crystal; system; theory; remark; result
aqueous reaction of H₃PO₄ with SiH(OH)₂–NHSiH₃ (a molecular model of silicon nitride) to cleave the Si–N linkage; 3 further explicit waters, etchant at 1 mol/L, associative path; PBE0-D3(BJ)/SMD//B3LYP-D4; "this method missed its lab check; ωB97M-V's Si-N barriers are far below those from measured etch rates"; "Gibbs energy barrier at 25 °C (largest rise from the reactants or any minimum reached first) 38.0 kJ/mol; log10 of the Eyring rate per bond in s⁻¹ (25 °C, 1 mol/L of etchant) 6.1"
the aqueous cleavage of the Al-As bond of AlCl2(H2O)-AsH2 (a cluster model of AlAs) by acid hydrolysis with H3O⁺; 3 further explicit waters, etchant at 1 mol/L, hydrolysis; LC-ωPBE-D3(BJ)/SMD//B3LYP-D4; "this method missed its lab check; the metal has fewer neighbors than in many solids, so may react far more easily than its film; the metal may hold too few waters; ωB97M-V's barriers on metals are below measured ones"; "Gibbs energy barrier at 25 °C (largest rise from the reactants or any minimum reached first) 34.0 kJ/mol; log10 of the Eyring rate per bond in s⁻¹ (25 °C, 1 mol/L of etchant) 6.8"
aqueous oxidation of the Ge-Si bond of GeH-Si at a corner of a ten-atom cage cut from silicon and capped with H, as on a (111) face, with Si elsewhere (a cluster model of SiGe) by HO2⁻; 3 further explicit waters, etchant at 1 mol/L, multistep oxidation; ωB97M-V/C-PCM//B3LYP-D4; "this method missed its lab check; ωB97M-V's barriers for Ge and SiGe are far above those from measured etch rates"; "Gibbs energy barrier at 25 °C (largest rise from the reactants or any minimum reached first) 49.8 kJ/mol; log10 of the Eyring rate per bond in s⁻¹ (25 °C, 1 mol/L of etchant) 4.1"
Si-N bond breaking by aqueous N(CH₃)₄⁺/OH⁻ etchant in the Si nitride model cluster Si(NH₂)₃-N(SiH₃)₂; 3 further explicit waters, etchant at 1 mol/L, its parts already together, associative path; LC-ωPBE-D3(BJ)/SMD//B3LYP-D4; "this method missed its lab check; ωB97M-V's Si-N barriers are far below those from measured etch rates"; "Gibbs energy barrier at 25 °C (largest rise from the reactants or any minimum reached first) 64.5 kJ/mol; log10 of the Eyring rate per bond in s⁻¹ (25 °C, 1 mol/L of preassociated etchant) 1.5"
aqueous oxidation of the Si-H bond of Si(SiH3)2F-H (a cluster model of silicon) by H2O2 with HF; 3 further explicit waters, etchant at 1 mol/L, its parts already together, an alternative to the lowest path found, multistep oxidation; ωB97M-V/C-PCM//B3LYP-D4; this method missed its lab check; Gibbs energy barrier at 25 °C (largest rise from the reactants or any minimum reached first) 110.6 kJ/mol
water-induced Si–O bond scission in aqueous Si(OH)₃-OSiH₃ (a molecular model of SiO₂); 6 further explicit waters, in pure water, associative path; PBE0-D3(BJ)/SMD//B3LYP-D4; this method missed its lab check; "Gibbs energy barrier at 25 °C (largest rise from the reactants or any minimum reached first) 72.2 kJ/mol; log10 of the Eyring rate per bond in s⁻¹ (25 °C, in pure water) 0.1"
Si–O bond cleavage in SiF₃-OSiH₃ (SiO₂ cluster model) by HF₂⁻ and NH₄⁺ in aqueous solution; 3 further explicit waters, etchant at 1 mol/L, its parts already together, an alternative to the lowest path found, associative path; r2SCAN-D4/SMD//B3LYP-D4; this method missed its lab check; Gibbs energy barrier at 25 °C (largest rise from the reactants or any minimum reached first) 21.9 kJ/mol
splitting of GeH(GeH₃)(SiH₃)-GeH₃ (a cluster standing in for SiGe) at its Ge-Ge bond by HF in water; 3 further explicit waters, etchant at 1 mol/L, direct path with no adduct; PBE0-D3(BJ)/SMD//B3LYP-D4; "this method missed its lab check; ωB97M-V's barriers for Ge and SiGe are far above those from measured etch rates"; "Gibbs energy barrier at 25 °C (largest rise from the reactants or any minimum reached first) 170.7 kJ/mol; log10 of the Eyring rate per bond in s⁻¹ (25 °C, 1 mol/L of etchant) -17.1"
Hf–O bond cleavage in Hf(OH)₃-OHf(OH)₃ (HfO₂ cluster model) by HF₂⁻ and NH₄⁺ in aqueous solution; 3 further explicit waters, etchant at 1 mol/L, its parts already together, a path on which the metal first binds the new group; ωB97M-V/C-PCM//B3LYP-D4; "this method missed its lab check; the metal has fewer neighbors than in many solids, so may react far more easily than its film; the metal may hold too few waters; ωB97M-V's barriers on metals are below measured ones; forms with a further bridge, which can be much lower, were left out"; "Gibbs energy barrier at 25 °C (largest rise from the reactants or any minimum reached first, even off the path) 99.0 kJ/mol; log10 of the Eyring rate per bond in s⁻¹ (25 °C, 1 mol/L of preassociated etchant) -4.6"
aqueous oxidation of the Si-H bond of SiH(SiH3)2-H (a cluster model of silicon) by H2O2 with HF; 3 further explicit waters, etchant at 1 mol/L, its parts already together, one-step oxidation; ωB97M-V/SMD//B3LYP-D4; "this method missed its lab check; B3LYP-D4 and ωB97M-V disagree, so the saddle may be misplaced; probably too high, as this functional overestimates saddles with a long O-O bond"; "Gibbs energy barrier at 25 °C (largest rise from the reactants or any minimum reached first) 166.0 kJ/mol; log10 of the Eyring rate per bond in s⁻¹ (25 °C, 1 mol/L of preassociated etchant) -16.3"
HF attack on a GeH(SiH₃)₂-SiH₃ cluster representing SiGe with Ge–Si bond rupture in aqueous medium; 3 further explicit waters, etchant at 1 mol/L, direct path with no adduct; ωB97M-V/C-PCM//B3LYP-D4; "this method missed its lab check; ωB97M-V's barriers for Ge and SiGe are far above those from measured etch rates"; "Gibbs energy barrier at 25 °C (largest rise from the reactants or any minimum reached first) 198.6 kJ/mol; log10 of the Eyring rate per bond in s⁻¹ (25 °C, 1 mol/L of etchant) -22.0"
the aqueous cleavage of the Nb-O bond of NbO(OH)2-ONbO(OH)2 (a cluster model of Nb2O5) by acid hydrolysis with H3O⁺; 3 further explicit waters, etchant at 1 mol/L, hydrolysis; r2SCAN-D4/SMD//B3LYP-D4; "this method missed its lab check; rough, as its top isn't a saddle; the metal has fewer neighbors than in many solids, so may react far more easily than its film; the metal may hold too few waters; ωB97M-V's barriers on metals are below measured ones; forms with a further bridge, which can be much lower, were left out"; "Gibbs energy barrier at 25 °C (largest rise from the reactants or any minimum reached first) 46.4 kJ/mol; log10 of the Eyring rate per bond in s⁻¹ (25 °C, 1 mol/L of etchant) 4.7"
Si–H bond cleavage in SiH(SiH₃)₂-H (Si cluster model) by H2O in aqueous solution; no further explicit waters, etchant at 1 mol/L, direct path with no adduct; r2SCAN-D4/SMD//B3LYP-D4; this method missed its lab check; "Gibbs energy barrier at 25 °C (largest rise from the reactants or any minimum reached first) 167.6 kJ/mol; log10 of the Eyring rate per bond in s⁻¹ (25 °C, in pure water) -16.6"
aqueous Si–N hydrolysis (cluster: Si(CH₃)₂(NH₂)-NHSiH₃, model for: SiCN, reagent: H2O, assisting species: H₃PO₄); 3 further explicit waters, etchant at 1 mol/L, an alternative to the lowest path found, associative path; PBE0-D3(BJ)/SMD//B3LYP-D4; "this method missed its lab check; ωB97M-V's Si-N barriers are far below those from measured etch rates"; Gibbs energy barrier at 25 °C (largest rise from the reactants or any minimum reached first) 48.7 kJ/mol
aqueous-phase In–O bond scission in the In₂O₃ cluster model In(OH)₂(H₂O)-OIn(OH)₂(H₂O) by HO₂⁻ without O–O cleavage in the anion; 3 further explicit waters, etchant at 1 mol/L, a path on which the metal first binds the new group; r2SCAN-D4/SMD//B3LYP-D4; "this method missed its lab check; the metal has fewer neighbors than in many solids, so may react far more easily than its film; the metal may hold too few waters; ωB97M-V's barriers on metals are below measured ones; forms with a further bridge, which can be much lower, were left out"; "Gibbs energy barrier at 25 °C (largest rise from the reactants or any minimum reached first) 41.1 kJ/mol; log10 of the Eyring rate per bond in s⁻¹ (25 °C, 1 mol/L of etchant) 5.6"
cleavage of the Ge–H bond in the Ge(SiH₃)(OH)₂–H cluster model of SiGe by OH⁻ in aqueous solution; 3 further explicit waters, etchant at 1 mol/L, associative path; PBE0-D3(BJ)/SMD//B3LYP-D4; "this method missed its lab check; ωB97M-V's barriers for Ge and SiGe are far above those from measured etch rates"; "Gibbs energy barrier at 25 °C (largest rise from the reactants or any minimum reached first) 83.7 kJ/mol; log10 of the Eyring rate per bond in s⁻¹ (25 °C, 1 mol/L of etchant) -1.9"
aqueous cleavage of the Ga-O bond of Ga(OH)2(H2O)-OIn(OH)2(H2O) (a cluster model of an oxide of In, Ga, Zn or Sn, such as IGZO or ITO) by HF2⁻; 3 further explicit waters, etchant at 1 mol/L, a path on which the metal first binds the new group; ωB97M-V/SMD//B3LYP-D4; "this method missed its lab check; rough, as its top isn't a saddle; the metal has fewer neighbors than in many solids, so may react far more easily than its film; the metal may hold too few waters; ωB97M-V's barriers on metals are below measured ones; forms with a further bridge, which can be much lower, were left out"; "Gibbs energy barrier at 25 °C (largest rise from the reactants or any minimum reached first) 20.1 kJ/mol; log10 of the Eyring rate per bond in s⁻¹ (25 °C, 1 mol/L of etchant) 9.3"
NH₂OH-induced Ge-O bond rupture in the Ge(OH)₃-OGe(OH)₃ cluster model of GeO₂ in aqueous media with the reagent's O as the donor atom; 3 further explicit waters, etchant at 1 mol/L, associative path; ωB97M-V/SMD//B3LYP-D4; this method missed its lab check; "Gibbs energy barrier at 25 °C (largest rise from the reactants or any minimum reached first) 52.6 kJ/mol; log10 of the Eyring rate per bond in s⁻¹ (25 °C, 1 mol/L of etchant) 3.6; log10 of the second-order Eyring rate constant per bond in L mol⁻¹ s⁻¹ (25 °C, dilute limit) 3.6"
Si(NH₂)₂(OH)-NHSiH₃ + H₃O⁺ acid hydrolysis reaction in water (Si–N cleavage, silicon nitride cluster model); no further explicit waters, etchant at 1 mol/L, an alternative to the lowest path found, associative path; ωB97M-V/C-PCM//B3LYP-D4; "this method missed its lab check; with so few waters the separated reactants lie too high, so the etchant seems too reactive; ωB97M-V's Si-N barriers are far below those from measured etch rates"; Gibbs energy barrier at 25 °C (largest rise from the reactants or any minimum reached first) 128.3 kJ/mol
aqueous-phase rupture of the Si–O linkage in Si(OH)₃-OSi(OH)₃, a cluster mimicking SiO₂, by a pair of HF molecules; 3 further explicit waters, etchant at 1 mol/L, its parts already together, associative path; LC-ωPBE-D3(BJ)/SMD//B3LYP-D4; this method missed its lab check; "Gibbs energy barrier at 25 °C (largest rise from the reactants or any minimum reached first) 56.2 kJ/mol; log10 of the Eyring rate per bond in s⁻¹ (25 °C, 1 mol/L of preassociated etchant) 3.0"
aqueous cleavage of the Si-N bond of Si(OSi(OH)3)(OH)2-NHSiH3 (a cluster model of nitride with silica on it) by water; 3 further explicit waters, in pure water, associative path; LC-ωPBE-D3(BJ)/SMD//B3LYP-D4; "this method missed its lab check; ωB97M-V's Si-N barriers are far below those from measured etch rates"; "Gibbs energy barrier at 25 °C (largest rise from the reactants or any minimum reached first) 76.6 kJ/mol; log10 of the Eyring rate per bond in s⁻¹ (25 °C, in pure water) -0.6"
Si-N bond breaking by F⁻(aq) in SiBN modeled as a Si(OH)₃-NHBH₂ cluster; 3 further explicit waters, etchant at 1 mol/L, associative path; ωB97M-V/SMD//B3LYP-D4; "this method missed its lab check; ωB97M-V's Si-N barriers are far below those from measured etch rates"; "Gibbs energy barrier at 25 °C (largest rise from the reactants or any minimum reached first) 95.2 kJ/mol; log10 of the Eyring rate per bond in s⁻¹ (25 °C, 1 mol/L of etchant) -3.9; log10 of the second-order Eyring rate constant per bond in L mol⁻¹ s⁻¹ (25 °C, dilute limit) -3.9"
the aqueous cleavage of the Si-N bond of Si(NH2)2F-NHSiH3 (a cluster model of silicon nitride) by water (helped by HF); 3 further explicit waters, etchant at 1 mol/L, an alternative to the lowest path found, associative path; PBE0-D3(BJ)/SMD//B3LYP-D4; "this method missed its lab check; ωB97M-V's Si-N barriers are far below those from measured etch rates"; Gibbs energy barrier at 25 °C (largest rise from the reactants or any minimum reached first) 32.9 kJ/mol
H₃O⁺-promoted hydrolysis of the Si–Cl bond of SiCl₂(OH)-Cl in aqueous acid; 3 further explicit waters, etchant at 1 mol/L, associative path; ωB97M-V/C-PCM//B3LYP-D4; "this method missed its lab check; probably too high, as the hydronium must stay beside the bond"; "Gibbs energy barrier at 25 °C (largest rise from the reactants or any minimum reached first) 85.8 kJ/mol; log10 of the Eyring rate per bond in s⁻¹ (25 °C, 1 mol/L of etchant) -2.2"